Computed values

dielectric-dependent PBE0 run on a-Sc0.8Si0.2O1.6/GaN interface (remark: a learned potential made the glass) finished: calculated Eg (insulator) = 6.486 eV
r²SCAN+rVV10 with HSE06 band edges run on monoclinic ZrSe3(001)/orthorhombic Y3TaO7(100) interface finished: valence band offset (ZrSe3 relative to Y3TaO7) = 0.03 eV, conduction band offset (ZrSe3 relative to Y3TaO7) = -4.09 eV
r²SCAN+rVV10 with HSE06 band edges run on film of Ir(111) on La-terminated X1 oxyorthosilicate-type La2SiO5(010) finished: ΦBn = 3.08 eV
r²SCAN+rVV10 run on tetragonal HfH2(101) on tetragonal BaTiO3(100) finished: shortest distance across the interface = 2.01 Å, interfacial dipole energy = -0.44 eV